DFT results

ZrVTi$_2$Ge$_2$Si$_6$ [C2] by PBEsol (remark: doubtful: the average over energy may be far from the value at the Fermi level itself, and can even change the other way) → density of states within about 0.4 eV of the Fermi level 0.309 states/eV per atom
Pb$_2$SSe [P2$_1$/m] by MACE-MPA-0 (machine-learned potential) → lowest optical phonon at the zone centre (negative if imaginary) 22.96 cm⁻¹